| compound | case | method | remark | ⟨d⟩ of the stretching bonds [angstrom] | Cartesian IFC between the bonded atoms in the bond direction [eV/Å²] | share of the assigned vibration in the band [%] |
|---|---|---|---|---|---|---|
| (101)-oriented alpha-cristobalite SiO₂ with 4.9 Q3 Si-OH surface sites per nm² | band of the Si-O stretch of O bonded to Si and Sn (mixed with the Sn-O stretch of O bonded to Si and Sn; one mode per cell) at the reacting site after the step O-SiMe3* + Sn(NMe2)4 → O-Sn(NMe2)3* + SiMe3(NMe2) (earlier: SiMe3(NMe2) binds at O-H and loses NMe2 as HNMe2), 1.6 nm² cell | r2SCAN+rVV10 | the product may have lower forms | 1.599 | 29.0 | 65 |